Simulation summary

[DFT (r2SCAN)] PtNi2Cu3 in Cm, neutral Pt-on-Cu antisite (site 3 of 3), 36-atom cell (remark: doubtful: the cells may be in different spin or electronic states, so their differences needn't come from the stated change): electronic density of states near the Fermi level (within about 0.4 eV) = 0.785 states/eV per atom, net μ_spin per cell = 7.45 μB